Calculated properties

| formula | space group | functional | result |
|---|---|---|---|
| C₁₆H₁₄Br₂CuN₂O₄ | C2/c | r2SCAN+rVV10 | m(N) 0.04 Bohr magnetons; m(Cu) 0.62 Bohr magnetons |
| LaNiPt₄ | P6/mmm | r2SCAN | m(Ni) 0.41 Bohr magnetons |
| Cr₃V(PO₄)₆ | P1 | r2SCAN+U | m(V) 0.05 Bohr magnetons |
| Cs₂NiPu₃O₁₂ | P1̄ | r2SCAN+U | m(Ni) 1.64 Bohr magnetons |
| Na₄ZnMnO₆ | C2 | r2SCAN+U | m(Zn) 0.20 Bohr magnetons; m(Mn) 2.56 Bohr magnetons |
| Fe₁₃Ge₃ | Pm3̄m | r2SCAN | m(Ge) -0.07 Bohr magnetons |
| C₁₆H₂₆Cl₂CoN₂O₂ | P1̄ | r2SCAN+rVV10 | m(Co) 2.54 Bohr magnetons; m(Cl) 0.04 Bohr magnetons |
| VFe3 | Fm-3m | r2SCAN | m(V) -1.65 Bohr magnetons |
| NaPu₂Cl₆ | P4₂/mnm | r2SCAN+rVV10 | m(Pu) 5.11 Bohr magnetons |
| Zr₅Ga₂Si | I4/mcm | r2SCAN | m(Ga) -0.03 Bohr magnetons; m(Si) -0.07 Bohr magnetons |
| Ni₂Pd₃Pt₃ | Immm | r2SCAN | m(Ni) 1.10 Bohr magnetons |
| Ce₆CrSi₂S₁₄ | P1 | r2SCAN | m(Cr) 3.30 Bohr magnetons |